Computed values

According to DFT-PBEsol, Ba2Sr2Ag (space group P4/mmm) has an elastic constant C33 of 30.71 GPa, an elastic constant C44 of 7.00 GPa, a Drude plasma energy (mean over directions) of 2.368 eV, a Drude plasma energy (in the basal plane) of 2.370 eV, a Drude plasma energy (along c) of 2.366 eV and a resistivity times mean free path, ρλ (mean over directions) of 31.10 10⁻¹⁶ Ω m².
At the PET-OMat-S (machine-learned potential) level, Sn3MgSSe3 (space group R3m, No. 160) shows a bulk modulus of 36 GPa.